Computed values

Compound, Symmetry, Theory, Remark, G_Hill [GPa], Hill-averaged Young's modulus [GPa], Elastic stiffness c11 [GPa], Elastic stiffness c12 [GPa], Elastic stiffness c13 [GPa], Elastic stiffness c33 [GPa]
Hg4S2SeTe, "P3m1, No. 156", PBE, doubtful, 11.16, 30.74, 56.26, 38.84, 28.73, 71.37